- Hf$_{2}$Ru$_{3}$Ga [P4/mmm, no. 123]: DFT (r2SCAN) mean Bader charge on hafnium atoms 1.59 e, mean Bader charge on ruthenium atoms -1.18 e, mean Bader charge on gallium atoms 0.37 e
- ordered Na$_{1.5}$Li$_{0.5}$ThS$_{3}$ [C2/m, no. 12]: DFT (r2SCAN) mean Bader charge on sodium atoms 0.87 e, mean Bader charge on lithium atoms 0.92 e, mean Bader charge on thorium atoms 2.37 e, mean Bader charge on sulfur atoms -1.38 e
- cubic CdIn$_{2}$S$_{4}$: DFT (r2SCAN) mean Bader charge on cadmium atoms 0.97 e, mean Bader charge on indium atoms 1.47 e, mean Bader charge on sulfur atoms -0.98 e
- NaAgPb$_{2}$Br$_{6}$ [R3, no. 146]: r2SCAN+rVV10 mean Bader charge on sodium atoms 0.87 e, mean Bader charge on silver atoms 0.54 e, mean Bader charge on lead atoms 1.22 e, mean Bader charge on bromine atoms -0.64 e